First-principles data

Crystal, Space group, Case, Functional, Remark, Calculated bandgap [eV]
AsBa8H4Sb3, #107, -, RS-DDH, -, 1.21
U2PN2, I4/mmm, -, PBEsol, -, 0.00
Bi2Cs3CuRb2, #166, -, HSE06, -, 0.99
O32Pb2Ta15, #148, -, LAK, -, 0.00
HgTe2Zn, #31, "(1 0 0)-oriented surface, thickness t = 4.4 Å", PBEsol, -, 1.68
Al3As4S16Sc, #82, -, r2SCAN, -, 1.78
bismuth indate, #161, "(11-20)-oriented surface, thickness t = 8.8 Å", HISS+SOC, -, 4.02
Ga4P3Sb, Cm, -, HISS+SOC, -, 1.31
Ru4ScSn6, #121, "(0 0 1)-oriented surface, thickness t = 14.6 Å", HSE06, -, 0.00
N2OSnTi4, #187, "(11-20)-oriented surface, thickness t = 6.1 Å", HSE06, -, 0.00
CuLaPdSn2, #129, "(1 0 0)-oriented surface, thickness t = 9.0 Å", r2SCAN, -, 0.00
HgZn4S3Se2, Imm2, "(100) surface, 3.9 Å film", HISS, -, 3.35
Pd3Pt4, #71, "(0 1 0)-oriented surface, thickness t = 9.8 Å", PBEsol, -, 0.00
Ti2RuFe2IrGa2, P-4m2, -, PBEsol, -, 0.00
La2AuP2O, C2/m, "(110) surface, 11.9 Å film", vdW-DF-C09, -, 0.45
Sc2CoAs, Amm2, -, HSE06, -, 0.00
Ag7Pd2, #162, "(10-10)-oriented surface, thickness t = 8.5 Å", HSE06, -, 0.00
AlZnZr2, #38, "(0 1 0)-oriented surface, thickness t = 8.4 Å", HSE12s, -, 0.00
Al3FeSn2Y3, #189, "(10-10)-oriented surface, thickness t = 12.4 Å", HSE06, -, 0.00
RbScS2, -, "(11-20) film, about 10 Å thick, with Cs for the outermost Rb", LDA, -, 1.52
Br4Cl2IrK2, #12, "(0 0 1)-oriented surface, thickness t = 5.8 Å", HSE06, doubtful, 1.14
Ir2RhTe6, #12, -, HSE06, -, 0.00
FeNi5, P4/mmm, "(101) surface, 11.9 Å film", HSE06, -, 0.00
Sc3Ru2NiSn3, -, "(10-10) film, about 13 Å thick (on the ordered crystal's own axes), with Ti for the outermost Sc", HSE06, -, 0.00